DFT results

NH3* → NH2* + H* on Mo(110) precovered with 1.8 CH2CHCHCH2/nm², in-plane cell area 1.12 nm² / harmonic transition-state theory on r2SCAN+rVV10//rev-vdW-DF2 (remark: the same calculation in rev-vdW-DF2 missed its lab check on clean surfaces' barriers; the layer has a lower arrangement that the search missed; any barrier to entering the layer is left out) / log10 of the reactive sticking probability at 300 °C, assuming no blocking by the layer: -0.1
CH3CH2OH* dissociation to CH3CHOH* + H* on F/Ru(0001) with 11.8 F atoms/nm², in-plane cell area 1.02 nm² / harmonic transition-state theory on RPBE//rev-vdW-DF2 (remark: any barrier to entering the layer is left out) / log10 of the reactive sticking probability at 300 °C, assuming no blocking by the layer: -19.9